Crystal & System & Method & Remark & Frozen-atom removal energy (to take neutral Cl far away with every atom frozen) [eV] \\
\hline
slab of Si(100)-(2×1) with each dimer atom capped by one H and 3.4 caps per nm² subsequently exchanged for Cl & recoil ejection of Cl from the surface, Cl recoil perpendicular to and away from the surface, outermost site, 1 Cl–Si surface bond, cell area 1.18 nm², 0 K & RPBE on r2SCAN geometries & the same calculation in r2SCAN missed its lab check on differences between elements' cohesive energies & 3.87 \\